1. wurtzite AlN doped with 33.3% Y on the cation sites, (0001) monodomain film, in-plane biaxial strain +2%, a single quasi-random Al$_{32}$Y$_{16}$N$_{48}$ configuration: DFT-PBEsol (remark: the same calculation in r2SCAN+rVV10 missed its lab check) effective piezoelectric coefficient d$_{33}$,f of a clamped film along the film normal 13.61 pm/V
2. amorphous HfO2 with 6.7 F per nm², reaction Hf(C2H5)3* + F* + Zn(C2H5)2(g) → Hf(C2H5)4* + ZnF(C2H5)(g) at a top Hf atom (originally bonded to 5 F and 1 O), 1.19 nm² cell: ωB97M-V//r²SCAN+rVV10 (remark: not checked against measurements; a state may be metastable; one patch of a glass that a learned potential made; the surface is metastable, as it has a lower form) ΔE of ligand uptake 2.09 eV
3. otherwise H-covered Si(001)-2×1, reaction Si3H8(g) → Si2H5* + SiH3* (dissociative adsorption) at the two atoms of one dimer (bare Ge and bare Ge), 2.36 nm² cell: transition-state theory on ωB97M-V//r²SCAN+rVV10 (remark: r2SCAN+rVV10 missed its lab check on barriers) log10 k (s⁻¹) for barrier crossing from the adsorbed state, 800 °C 9.6, log10 k (s⁻¹) for barrier crossing from the adsorbed state, 1000 °C 9.8
4. Sr_Hf–V_O pair at the 180° domain wall lying in the (010) plane of the polar o-phase (Pca2₁) of Hf$_{0.5}$Zr$_{0.5}$O$_{2}$, Pbca-like DW, reversed tetragonal mode, in-register polar layers, c-layered cations, q = 0, pair at nonpolar parent positions (0, 0, 0) and (0.25, -0.25, 0.25), O site (CN = 3), A$_{DW}$ = 53 Å² per pair, DW motion via the through-cation-plane O path: r²SCAN+rVV10 (remark: not checked against measurements) E$_{b}$ (wall step through the defect, easier direction) 0.793 eV, energy barrier for the domain wall to step through the defect in the harder direction 0.993 eV, maximum cumulative energy rise as the domain wall passes the defect, easier direction 0.872 eV, E$_{a}$ for domain-wall motion past the defect (overall, hard direction) 0.993 eV, E$_{b}$ of the pristine domain wall (same wall area) 0.743 eV
5. β-Si3N4(0001) with 6.0 OH and 6.0 NH per nm², reaction O-H* + Ru(EtCp)(dmpd) → O-Ru(dmpd)* + EtCpH (Ru(EtCp)(dmpd) = (2,4-dimethylpentadienyl)(ethylcyclopentadienyl)ruthenium), 1.50 nm² cell, gas at 10 Pa: transition-state theory on optB88-vdW//r²SCAN+rVV10 (remark: r2SCAN+rVV10 missed its lab check on sticking probabilities; the slab has a lower form; with estimated vibrations) log10 of the rate constant from the adsorbed state in s⁻¹ at 250 °C -2.0
6. Ga$_{2}$O$_{3}$ with an amorphous structure, Ga atom (bonded to 6 O; 3.82 Å from the defect) at an O vacancy holding one H (charge +1; as H on metal; the missing O was bonded to 4 Ga; nearest metals Ga at 1.8 Å, Ga at 2.1 Å, Ga at 2.2 Å, Ga at 2.3 Å and Ga at 3.4 Å): HSE06 on r²SCAN geometries (remark: such values missed their lab check; a learned potential made the glass) ⁷¹Ga QCC (C_Q) -12.7 MHz
7. a free-standing (011) film of 6 cation layers cut from polar orthorhombic (Pca21) ZrO2, polar axis c, with 1 × (OH⁻ added on the positive face and H⁺ added on the negative face) per 38 Å² cell: one-shot HSE06 on r²SCAN+rVV10 orbitals and geometries (remark: not checked against measurements; sensitive to the arrangement of H; the k-mesh can miss a band edge) IP of the P+ surface 7.65 eV, E$_{vac}$ − E$_{VBM}$ at the negative polar surface 6.63 eV, electron affinity E$_{vac}$ − E$_{C}$ on the side with positive bound polarization charge 2.57 eV, electron affinity (EA) on the face with negative polarisation charge 1.54 eV, calculated band gap (counting any surface states) 5.08 eV
8. monoclinic (P21/c) HfO2 with uncompensated vacancies on 4.69% of the O sites, stress-free, Hf32O61 cell: DFT-PBEsol (remark: not checked against measurements) smallest of the three pseudocubic lattice parameters 5.087 Å, b$_{pc}$ (a$_{pc}$ ≤ b$_{pc}$ ≤ c$_{pc}$) 5.178 Å, longest pseudocubic lattice parameter 5.243 Å
9. pristine Ru(0001), O atom (bonded to C, and to Ru of the surface; one of 3 alike) of intact adsorbed tricarbonyl(1,3-cyclohexadiene)ruthenium, coverage = 0.99/nm2: r²SCAN ΔSCF on r²SCAN+rVV10 geometries (remark: not checked against measurements; at best metastable, as a reacted form is lower) core-level O 1s binding-energy shift (relative to O bonded to C in gaseous Ru(chd)(CO)3, after adding the adsorbate-free surface's work function) -3.25 eV, initial-state part of the O 1s shift (relative to O bonded to C in gaseous Ru(chd)(CO)3, after adding the adsorbate-free surface's work function) -0.23 eV, final-state (screening) part of the O 1s shift (relative to O bonded to C in gaseous Ru(chd)(CO)3, after adding the adsorbate-free surface's work function) -3.02 eV
10. TaN (P$\bar{6}$m2), unsupported Ø 0.75 nm nanowire with [2$\bar{1}$$\bar{1}$0] axial orientation, made, 12-atom Ta$_{6}$N$_{6}$ repeat unit, axial transport at 300 K: PBEsol on rescaled r²SCAN geometries (remark: not checked against measurements; functionals differ widely on its moments) ballistic-limit conductance (chemical potential shift Δμ = -0.2 eV) 4.63 G₀, ballistic-limit conductance (chemical potential shift Δμ = -0.1 eV) 3.55 G₀, ballistic-limit conductance (chemical potential shift Δμ = +0.1 eV) 5.56 G₀, ballistic-limit conductance (chemical potential shift Δμ = +0.2 eV) 5.30 G₀
11. 2H-MoS$_{2}$, indium atom occupying a molybdenum lattice site (In$_\text{Mo}$), under the most favourable growth conditions for the dopant, Δμ_In = -1.93 eV and Δμ_Mo = -2.97 eV relative to the elemental phases: r²SCAN+rVV10 with HSE06 band edges (remark: a lower state may be missing; not checked against measurements) E$_{f}$(q = 0, E$_{F}$ = E$_{VBM}$) 4.07 eV, E$_{f}$(q = -1, E$_{F}$ = E$_{VBM}$) 4.58 eV, midgap formation energy 3.84 eV
12. amorphous Al$_{2}$O$_{3}$ surface at a coverage of 7.2 OH per nm², C atom (bonded to 3 H and N; one of 6 alike) of intact adsorbed Al(NMe2)3, coverage = 0.90/nm2: r²SCAN+rVV10 (remark: one small patch, and a learned potential made the glass; the surface is metastable, as it has a lower form; at best metastable, as a reacted form is lower; a bond of the surface opens) shortest C–H bond length 1.09 Å, max. C-H bond distance 1.10 Å, C–N bond length 1.45 Å, height relative to the topmost heavy atom of the surface before adsorption 2.3 Å
13. Pd (Fm$\bar{3}$m), (111) nanotwin three interplanar spacings thick, two-interface total: DFT (r2SCAN) (remark: rough) dilatation normal to the fault plane 0.04 Å
14. Mo((CH3)3CN)2 adsorbed on Si-terminated tetragonal MoSi2(112): rev-vdW-DF2 Bader charge on the adsorbate (net) -1.58 e, work function shift on adsorption at 1 adsorbate per 1.65 nm² -0.75 eV, highest harmonic wavenumber of the adsorbate 3015 cm^-1
15. Ge (Fd$\bar{3}$m), stretched equally in all directions within (100), thickness unconstrained: DFT (r2SCAN) average biaxial true stress at 20% equibiaxial strain 10.0 GPa
16. a-SiO$_{2}$ with a surface OH coverage of 4.1 per nm², MoCl5 adsorbed on a full inhibitor layer of 1,3-dimethylimidazol-2-ylidene (bound by IMe + H* → C5H9N2*; 0.7 per nm²), A = 1.45 nm², P = 10 Pa: transition-state theory on optB88-vdW//r²SCAN+rVV10 (remark: not checked against measurements; one patch of a glass that a learned potential made; the slab has a lower form; with estimated vibrations) log10 θ$_{eq}$ of the intact molecule at 400 °C, neglecting reactions 0.0